Calculated properties

[PBEsol] ZrTi5C6 [P4/mmm, #123], neutral vacancy on the C sublattice (site 3 of 4), 48-atom host supercell: D(E) averaged from about 0.4 eV below to about 0.4 eV above EF = 0.189 states/eV per atom
[PBEsol] ordered Ta0.5Nb0.5C [P2/m, #10], neutral vacancy on the C sublattice (site 3 of 4), 24-atom host supercell: D(E) averaged from about 0.4 eV below to about 0.4 eV above EF = 0.346 states/eV per atom
[PBEsol] RuNi2Cu3 [Pm]: D(E) averaged from about 0.4 eV below to about 0.4 eV above EF = 1.027 states/eV per atom
[HSE12s] Pt2SnSb3 [Pm]: D(E) averaged from about 0.4 eV below to about 0.4 eV above EF = 0.230 states/eV per atom
[HISS] ordered Hf0.2Ti0.8Se1.6Te0.4 [P-3m1, #164]: D(E) averaged from about 0.4 eV below to about 0.4 eV above EF = 0.222 states/eV per atom
[LDA] D019 WIr3: D(E) averaged from about 0.4 eV below to about 0.4 eV above EF = 0.576 states/eV per atom
[rev-vdW-DF2] Hf3ZrSe7Te [P3m1]: D(E) averaged from about 0.4 eV below to about 0.4 eV above EF = 0.191 states/eV per atom
[TASK] Sr3Si5 [P31m], neutral Si vacancy (3-fold site), 48-atom cell: D(E) averaged from about 0.4 eV below to about 0.4 eV above EF = 0.256 states/eV per atom
[OFR2] Cu2SnS3 (dicopper tin trisulfide) [Cm, #8]: D(E) averaged from about 0.4 eV below to about 0.4 eV above EF = 0.125 states/eV per atom
[PBEsol] LaMo23Ir8 [I-4m2] (remark: doubtful: the cell's symmetry or starting geometry may have kept it from a lower structure): D(E) averaged from about 0.4 eV below to about 0.4 eV above EF = 1.107 states/eV per atom
[r2SCAN] LiSr2Fe2N3 [C2/c, #15], neutral vacancy on the N sublattice (6-fold site), 32-atom host supercell: D(E) averaged from about 0.4 eV below to about 0.4 eV above EF = 0.166 states/eV per atom, DOS spin polarization near EF = 11.90 %, total spin magnetic moment of the cell = 0.969 Bohr magnetons, maximum atom-resolved spin moment = 2.677 Bohr magnetons
[r²SCAN+rVV10] Fe5Co3Pt8 [Pm, #6]: D(E) averaged from about 0.4 eV below to about 0.4 eV above EF = 0.544 states/eV per atom, DOS spin polarization near EF = -46.22 %, maximum atom-resolved spin moment = 3.381 Bohr magnetons